{"compound": "RbCdInCl6", "space_group": "P312", "method": "HISS", "computed smallest direct gap [eV]": 5.718}
{"compound": "SnGeSi", "space_group": "Imma", "system": "(010) surface, 8.4 Å film, hydrogen-capped", "method": "DFT-r2SCAN", "computed smallest direct gap [eV]": 0.471}
{"compound": "Ti3Ni4", "space_group": "R-3, rhombohedral", "method": "SOGGA11", "DOS near EF (about ±0.4 eV) [states/eV per atom]": 0.988}
{"compound": "Cu2SnP2", "space_group": "P-3m1, trigonal", "system": "(11-20) face, film thickness 3.8 Å", "method": "DFT-r2SCAN", "average nearest-neighbor distance [Å]": 2.308, "slab thickness between the outermost nuclei [Å]": 2.002, "closest atom–atom distance [Å]": 2.232}
{"compound": "NbVMo8Si6", "space_group": "C2, monoclinic", "system": "neutral missing Si atom (next to 8 Mo, 1 Nb and 1 V), periodic cell with 32 atoms", "method": "DFT-HSE06", "DOS near EF (about ±0.4 eV) [states/eV per atom]": 0.490}
{"compound": "ilmenite CdSnO3", "space_group": "R-3, rhombohedral", "system": "Cd-site Al, sublattice concentration 1/8", "method": "r2SCAN+D3(BJ)-ATM", "ΔE_sub [eV]": -2.27}
{"compound": "CoTeMoO6", "space_group": "P2_12_12, orthorhombic", "system": "2D form, N = 2 layers", "method": "r2SCAN+rVV10", "remark": "not the ground state", "EA [eV]": 4.93}
{"compound": "ZnMoF6", "space_group": "R-3, rhombohedral", "system": "(11-20) face, film thickness 7.8 Å", "method": "DFT-PBEsol", "electron work function [eV]": 5.52}
{"compound": "ScHf2Rh4Zn", "space_group": "R-3m", "system": "Cd substituting for Zn, 1 in 4", "method": "rev-vdW-DF2", "DOS near EF (about ±0.4 eV) [states/eV per atom]": 0.563}
{"compound": "SrNbO3", "space_group": "R-3c, rhombohedral", "method": "DFT-PBEsol", "E_f [eV atom⁻¹]": -2.93}
{"compound": "Sc2Pd8Zn2InGa3", "space_group": "Immm, orthorhombic", "method": "DFT-r2SCAN", "computed energy band gap [eV]": 0.00}
{"compound": "ZrRuAl", "space_group": "P31m, trigonal", "system": "Al-site Cd, sublattice concentration 1/9", "method": "HSE12", "DOS near EF (about ±0.4 eV) [states/eV per atom]": 0.500}
{"compound": "Y2Pt4InGa3", "space_group": "P-4m2, tetragonal", "system": "neutral Y-on-Ga antisite (8-fold site), periodic cell with 30 atoms", "method": "MS-PBEl", "DOS near EF (about ±0.4 eV) [states/eV per atom]": 0.494}
{"compound": "BaCuSn2", "space_group": "Cmcm", "method": "DFT (LDA)", "DOS near EF (about ±0.2 eV) [states/eV per atom]": 0.450}
{"compound": "Rb3NaW2O8", "space_group": "P-3m1, trigonal", "system": "W-site Ta, sublattice concentration 1/6", "method": "vdW-DF-cx", "cell spin magnetic moment [Bohr magnetons]": 1, "largest on-site spin moment [Bohr magnetons]": 0.390}
{"compound": "SiTe2", "system": "Al substituting for Si in a sheet, 1 in 8", "method": "TPSS", "remark": "doubtful: it includes the strain energy of another functional's geometry", "ΔE_sub [eV]": -0.34}
{"compound": "NbW4S10", "space_group": "Cm, monoclinic", "method": "HSE06+D3(BJ)", "remark": "doubtful: it includes the strain energy of another functional's geometry", "E_f [eV atom⁻¹]": -1.05}
{"compound": "SrCuBi", "space_group": "R3m, rhombohedral", "system": "Cu-site Ni (7-fold site), sublattice concentration 1/8", "method": "DFT-r2SCAN", "ΔE_sub [eV]": 0.30}
{"compound": "Ba2CoN2", "space_group": "I4/mmm, tetragonal", "system": "(001) face, film thickness 19.0 Å", "method": "DFT-r2SCAN", "DOS near EF (about ±0.2 eV) [states/eV per atom]": 0.196, "spin polarization P close to the Fermi level [%]": 71.48, "largest on-site spin moment [Bohr magnetons]": 2.137}
{"compound": "Cd6S5Se", "space_group": "Pmmm, orthorhombic", "system": "S-site I (site 3 of 3), sublattice concentration 1/20", "method": "DFT-r2SCAN", "cell length a [Å]": 3.909, "cell parameter along the b axis [Å]": 5.532, "c [Å]": 11.73, "average distance from the dopant site to its 6 nearest neighbors [Å]": 3.011, "relative change in volume per atom [%]": 1.983}
{"compound": "Tl2InBiBr6", "space_group": "R3, rhombohedral", "system": "Br-site Te (site 2 of 2), sublattice concentration 1/18", "method": "DFT-r2SCAN", "ΔE_sub [eV]": 1.74}
{"compound": "RhPt2B", "space_group": "Pmmn", "system": "neutral Pt-on-Rh antisite, 32-atom cell, from the pure elements", "method": "rev-vdW-DF2", "remark": "doubtful: it includes the strain energy of another functional's geometry", "formation energy [eV]": 0.11}
{"compound": "Cd6SSe3Te2", "space_group": "Pm", "system": "Sb substituting for Te (site 1 of 2), 1 in 8", "method": "BEEF-vdW", "remark": "doubtful", "cell spin magnetic moment [Bohr magnetons]": 0.026, "largest on-site spin moment [Bohr magnetons]": 0.002}
{"compound": "CdZnSSe", "space_group": "P3m1, trigonal", "system": "neutral Zn-on-Cd antisite (next to 4 Se), 48-atom cell, μi = μi(pure element)", "method": "DFT-HSE06", "formation energy [eV]": -0.38}